DFT results

| Crystal | Symmetry | System | Theory | Remark | Result |
|---|---|---|---|---|---|
| amorphous phase of In-Ga-Zn-O with 5:1:3 cation stoichiometry | - | Ga atom (bonded to 4 O; 3.81 Å from the defect) at an O vacancy (charge 0; the missing O was bonded to 3 In and 1 Zn; nearest metals Zn at 1.6 Å, In at 2.0 Å, In at 2.2 Å, In at 2.4 Å and In at 3.6 Å) | r²SCAN | not checked against measurements; a learned potential made the glass; it may ionize in a larger cell; with the core hole its sign may differ | initial-state Ga 1s core-level binding energy shift relative to the Ga average in the defect-free film 0.47 eV; initial-state ΔBE(Ga 1s) vs. the same atom without the defect 0.16 eV |
| CH₃C_ads → CH₂C_ads + H_ads on silicon-terminated tetragonal MoSi₂(112) | - | - | rev-vdW-DF2 | - | stretched C-H bond length in the TS geometry (bond breaking) 1.61 angstrom; transition-state imaginary-mode wavenumber with immobile slab atoms, sign dropped 1228 1/cm; q_Bader(ads) at the TS -1.78 e; ZPE difference between transition state and initial state -0.18 eV |
| clean (0001) surface of ruthenium | - | bis(ethylcyclopentadienyl)ruthenium adsorbed on a full inhibitor layer of ethanethiol (bound by EtSH → C2H5S* + ½ H2; 6.3 per nm²), less one molecule per cell,, cell footprint 1.57 nm² | optB88-vdW//r2SCAN+rVV10 | not checked against measurements | energy change on adsorption of the intact molecule (negative if bound) -0.78 eV |
| InGaZnO₄ with an amorphous structure | - | O atom (of a hydroxyl; neighbours Zn at 2.01 Å (which has 4 O), Zn at 2.02 Å (5 O), In at 2.17 Å (6 O); H at 1.002 Å; 1.0 Å from the defect) at an O vacancy holding two H (charge +2; as one H on metal and a hydroxyl; the missing O was bonded to 1 In, 1 Ga and 1 Zn; nearest metals Ga at 1.8 Å, In at 2.4 Å, Zn at 2.5 Å, Zn at 3.0 Å and Ga at 3.6 Å) | LAK ΔSCF on r2SCAN geometries | a learned potential made the glass; without the cell's charged background, about 0.2 eV higher per unit of positive charge | O 1s BE shift vs. mean O BE of the defect-free film 1.09 eV |
| self-diffusion of Al along the fcc Al Σ9[1-10](221) STGB | - | - | GGA-PBEsol | the same calculation in r2SCAN missed its lab check | aluminum vacancy migration barrier in the [1-10] direction 0.27 eV; aluminum vacancy migration barrier in the [11-4] direction 0.27 eV; Al self-interstitial Em ∥ [1-10] 0.23 eV; Al self-interstitial Em ∥ [11-4] 0.33 eV |
| a-HfO₂ on a-SiO₂ | - | Hf atom (bonded to 1 H at 1.93 Å and 6 O at 1.96 to 2.42 Å; bonded to the added H; 1.4 Å into the amorphous HfO2 from the interface) at interstitial H (charge -1; 3.0 Å into the amorphous HfO2 from the interface) in a stack | HSE06 ΔSCF | atoms' shifts narrowly missed their lab check; one small model of the interface; the frozen core made Hf's shifts 21% too large in test molecules | ΔEB(Hf 4f) relative to the same atom in the defect-free system -0.68 eV |
| La-doped wurtzite GaN with La on 16.7% of cation sites | - | (0001) thin film under +2% biaxial strain, one quasirandom Ga₄₀La₈N₄₈ supercell, monodomain state | r2SCAN+rVV10 | - | frozen-ion piezoelectric stress coefficient e33 -0.88 C m⁻²; e33 (internal-strain contribution) 2.04 C m⁻²; clamped-ion elastic stiffness constant c33 353 GPa |
| Ce-doped β-Ga₂O₃ (C2/m, 8.33% of Ga sites substituted, 3.2×10²¹ cm⁻³) | - | charge-neutral periodic doping, site bonded to 6 oxygen atoms, cell fixed to the undoped r2SCAN lattice, no spin-orbit interaction | TASK on r2SCAN geometries | not checked against measurements; dopant states pin the Fermi level, so the carrier count is an estimate | total spin moment per impurity 0.90 μ_B; on-site magnetic moment of cerium 0.85 μ_B; magnetic moment on the ligands of Ce -0.04 μ_B |
| anatase TiO2 | I41/amd | Fe on Ti's site, charge +1, spin 3/2, about D2d symmetry, nucleus: Ti with 6 O at 1.91 to 2.01 Å, 3.8 Å from the atom with the most spin, mean of 4 alike | r2SCAN on HSE06 geometries | a lower, rearranged state exists | integrated spin magnetization in the atom's Voronoi volume 0.004 electrons |
| the aqueous oxidation of the In-P bond of In(OH)2(H2O)-PH2 (a cluster model of InP) by H2O2 | - | 3 further explicit waters, etchant at 1 mol/L, multistep oxidation | DLPNO-CCSD(T)/CBS//B3LYP-D4 plus ωB97M-V/SMD solvation | this method missed its lab check; includes the metal's uptake of water; the metal may hold too few waters | relative Gibbs energy of the pre-reactive complex (25 °C, separated reactants as zero) -5.4 kJ/mol; Gibbs energy of the first transition state relative to the separated reactants (P-O forms, O-O breaks and 2 H transfers, 25 °C) 93.3 kJ/mol; Gibbs energy of the first intermediate relative to the separated reactants (with the bond whole and no new group other than water on the metal after the oxidant has split, 25 °C) -291.6 kJ/mol; Gibbs energy of the second intermediate relative to the separated reactants (with the bond whole and no new group other than water on the metal after the oxidant has split, 25 °C) -325.6 kJ/mol; Gibbs free energy of TS3 (In-O bond formation) relative to the separated reactants at 25 °C -310.2 kJ/mol; Gibbs energy of the third intermediate relative to the separated reactants (with the bond whole and a new group other than water on the metal after the oxidant has split, 25 °C) -326.2 kJ/mol |
| hydrogenated amorphous carbon (a-C:H) with 36% H (modelled as C96H54) | - | reaction C=C + HF → C(F)-CH of one molecule with one C=C bond, at one 1.34 Å bond picked as typical, with the attacked C bonded to 3 C, and the double bond's other C to 1 H and 2 C at angles of 118° and 118° to the bond | PBE0-D3(BJ) on r2SCAN+rVV10 geometries | the same calculation in r2SCAN+rVV10 missed its lab check on reaction energies; the glass is a bond-switching model | net reaction energy E_rxn (reference: molecule in vacuum and empty glass matrix, negative values favorable) 0.10 eV |
| single Y atom adsorbed on a suspended h-BN monolayer | - | - | dielectric-dependent range-separated hybrid r2SCAN | the electrons may not be bound; the conduction band edge is a weakly bound state; such values missed their lab check | transition level ε(0/-) measured down from the CBM 1.07 eV |
| amorphous phase of In-Ga-Zn-O with 4:1:1 cation stoichiometry | - | In atom (with a share of the trapped electrons; neighbours O at 2.07, 2.10 and 2.19 Å; nearest metal In at 2.98 Å; 1.69 Å from the defect) at an O vacancy (charge 0; the missing O was bonded to 4 In; nearest metals In at 1.7 Å, In at 1.9 Å, In at 2.4 Å, In at 2.7 Å and In at 3.5 Å) | r²SCAN | such values missed their lab check, which had only other elements; a learned potential made the glass; the sign means little, as η is near 1 | ¹¹⁵In NQCC (C_Q) -226 MHz; η (EFG) 0.83 |
| dissociative electron attachment to gas-phase ReCl₂ yielding ReCl⁻ + Cl | - | - | ωB97M-V//ωB97X-D3(BJ) | not checked against measurements | thermochemical threshold Eth(0 K) 2.70 eV |
| Al3Zr | I4/mmm | Ni on Al's site, the 4e Al site, D023 structure | r2SCAN + defect scattering theory | not checked against measurements | isotropic average of the dilute-limit defect resistivity per at.% 15.5 μΩ cm per at.%; specific residual resistivity along the a axis (dilute limit) 9.98 μΩ cm per at.%; out-of-plane (c-axis) residual resistivity per at.%, dilute limit 26.4 μΩ cm per at.% |
| rutile GeO2 | P42/mnm | B on Ge's site | DD-RSH-CAM | the host's gap may be too wide; this method missed its lab check | transition level ε(3+/2+) measured from the VBM 1.48 eV; transition level ε(3+/2+) measured down from the CBM 3.75 eV; transition level ε(0/-) measured from the VBM 2.20 eV; transition level ε(0/-) measured down from the CBM 3.04 eV |
| bare Ru(0001) as against amorphous TiO₂ with 4.1 × 10¹⁴ OH/cm² | - | initial uptake of tricarbonyl(trimethylenemethane)ruthenium after the inhibitor acetic acid (100 Pa; a layer with a one-molecule gap in each cell wherever it stays), precursor supplied at 10 Pa | transition-state theory on optB88-vdW//r2SCAN+rVV10 (no better than guessing on published processes) | r2SCAN+rVV10 missed its lab check on sticking probabilities; first steps on ideal surfaces, not a film's selectivity; one patch of a glass that a learned potential made; this approach missed its lab check on selectivity; uptake on Ru(0001) is rough | log10 of the ratio of the uptake rate on Ru(0001) to that on TiO₂ at 150 °C -18.6 |
| Si | Fd-3m, no. 227 | primary knock-on silicon atom, coordination 4 Si, 144-atom box, 0 K, recoil angle ≈3° to [311] and 32° to a PKA-to-neighbor bond vector, impact parameter b = 1.2 Å for Si 2.0 Å ahead | r2SCAN molecular dynamics | not checked against measurements; the damage lies in a narrow window, as a stronger kick left none; may be too low, as the damage wasn't relaxed; from the kinematics of one head-on collision with a free atom | minimum incident H ion energy to transfer the threshold displacement energy (any surviving defect) 85.2 eV; minimum incident He ion energy to transfer the threshold displacement energy (any surviving defect) 26.1 eV; minimum incident B ion energy to transfer the threshold displacement energy (any surviving defect) 14.2 eV; minimum incident F ion energy to transfer the threshold displacement energy (any surviving defect) 11.8 eV; minimum incident Ar ion energy to transfer the threshold displacement energy (any surviving defect) 11.8 eV; minimum incident As ion energy to transfer the threshold displacement energy (any surviving defect) 14.4 eV |
| gaseous LaCl(NHMe) | - | name: chloro(methylamido)lanthanum | ωB97M-V//ωB97X-D3(BJ) | not checked against measurements | adiabatic ionisation potential (AIP) 5.19 eV |
| thermal ALD of RhAl on Al/Rh-terminated RhAl(110) from RhF6, then Al(CH3CH(CH2)CH3)3 | - | doses: 10 Pa for 2 s then 100 Pa for 10 s, with 5 s purges | a mean-field microkinetic model on optB88-vdW//rev-vdW-DF2 (worse than guessing on published processes) | this model missed its lab check; saturation is unsure, as dense layers rebuild the surface; no growth of RhAl, with solid RhF3 favoured; that may be false, as this functional puts deposition too far uphill; the co-reactant alone keeps depositing its own metal; not yet steady; the outcome rests on a by-product's vapour pressure, which is very unsure | net number of Al atoms deposited per unit area per cycle at 400 °C 0.00 atoms/nm²; net number of Rh atoms deposited per unit area per cycle at 400 °C 0.00 atoms/nm² |
| Si0.5Ge0.5(100)-(2×1), with one H on each dimer atom | - | surface Ge atom (bonded to H and 3 Si; level with the surface's top heavy atom) | r2SCAN on r2SCAN+rVV10 geometries | one random arrangement of the alloy | ground-state partial charge on Ge from Bader analysis 0.02 e; Bader charge of Ge with the core hole (hole charge included) -0.60 e |
| reaction Rh(acac)(CO)2* → Rh(CH3C(O)CHC(CH2)O)(CO)2* + H* on Rh(111) precovered with 5.1 O per nm² | - | 1.57 nm² cell, acac: acetylacetonate | r2SCAN+rVV10//rev-vdW-DF2 | the same calculation in rev-vdW-DF2 missed its lab check on clean surfaces' barriers; the slab's lower magnetic state isn't used | activation energy from the adsorbed reactant 0.37 eV; transition-state energy referenced to the vapor-phase reactant -2.84 eV; change in apparent activation energy relative to the clean surface, both measured from the gas phase 0.78 eV |
| Ge–Ge bond rupture on OH⁻ attack in aqueous medium (germanium represented by the cluster Ge(OH)₃–GeH₃) | - | explicit solvation by 3 further H2O, 1 mol dm⁻³ etchant, by an associative mechanism | ωB97M-V/C-PCM//B3LYP-D4 | this method missed its lab check; ωB97M-V's barriers for Ge and SiGe are far above those from measured etch rates | Gibbs free energy barrier at 25 °C (largest rise from the reactants or any preceding minimum) 59.7 kJ/mol; lg(k/s⁻¹) per bond from Eyring theory at 25 °C and c(etchant) = 1 mol/L 2.3 |
| 1H-MoS₂ monolayer, free-standing, with one top-side S point vacancy and one Cr atom | - | adsorbed from above | r2SCAN+rVV10 | this method missed its lab check | z (mid-plane of the sheet = 0) 2.08 angstrom |